formula & space group & case & method & result \\
\hline
NiAgCu5 & R3m, no. 160 & -1% biaxial strain in the (0001) plane & HSE06 & computed band gap 0.0 eV \\
Fe4Co4SiGe3 & Cc, no. 9 & - & PBEsol & volume 11 Å³ per atom \\